Simulation summary

Within GGA-PBEsol, Y2CuTe (R3m) (on the lattice of Y2PdTe) is found to have a density of states within about 0.2 eV of the Fermi energy of 0.832 states/eV per atom, a Fermi velocity averaged over the Fermi surface of 2.765 10⁵ m/s, a Drude plasma energy ħω_p averaged over directions of 3.058 eV, an unscreened plasma energy in the basal plane of 2.959 eV, an unscreened plasma frequency along c of 3.246 eV and a direction-averaged ρλ of 17.69 10⁻¹⁶ Ω m².